Mg on Si's site in 4H-SiC (P63mc) (4H polytype, charge -1, nearly C3v symmetry, atom: the defect's Mg, with 4 C as neighbours) was studied in r²SCAN, where its largest principal self-force constant with all other atoms frozen equals 13.8 eV/Å², its on-site IFC (intermediate axis, other atoms fixed) equals 12.8 eV/Å² and its smallest eigenvalue of the on-site force-constant matrix with all other atoms held fixed equals 9.59 eV/Å². Be on the In site next to Mg on the In site (BeIn–MgIn) in InP (charge 0, Cs symmetry, atom: the defect's Be, with 4 P as neighbours) was studied in r²SCAN (remark: the defect has a further local mode, which wasn't calculated; further local modes may be missing), where its largest principal self-force constant with all other atoms frozen equals 9.05 eV/Å², its on-site IFC (intermediate axis, other atoms fixed) equals 8.17 eV/Å² and its smallest eigenvalue of the on-site force-constant matrix with all other atoms held fixed equals 3.24 eV/Å². Within r²SCAN, In on the Zn site next to Li on the Zn site (InZn–LiZn) in ZnSe (charge 0, Cs symmetry, atom: the defect's Li, with 4 Se as neighbours) is found to have a largest principal self-force constant with all other atoms frozen of 3.97 eV/Å², an on-site IFC (intermediate axis, other atoms fixed) of 3.86 eV/Å² and a smallest eigenvalue of the on-site force-constant matrix with all other atoms held fixed of 3.28 eV/Å². Within r²SCAN, Nb on the Zr site next to a H interstitial (Nb_Zr–Hᵢ) in monoclinic ZrO₂ (P2₁/c, no. 14) (charge +1, C1 symmetry, atom: the defect's H, with 1 O and 1 Nb as neighbours) is found to have a largest principal self-force constant with all other atoms frozen of 42.3 eV/Å², an on-site IFC (intermediate axis, other atoms fixed) of 3.16 eV/Å², a smallest eigenvalue of the on-site force-constant matrix with all other atoms held fixed of 2.09 eV/Å² and a ΔZPE (H − D, harmonic approximation) of 89 meV.